When Ca₃CdF₈ (space group #221) is calculated with HSE06, the enthalpy of mixing ΔH_mix from the Fm-3m end members CaF₂ and CdF₂ is 1.079 meV atom⁻¹.

We ran PET-OMAD-S (machine-learned potential) on CaCdF₄ (space group #123) and found that its enthalpy of mixing ΔH_mix from the Fm-3m end members CaF₂ and CdF₂ is 1.050 meV atom⁻¹.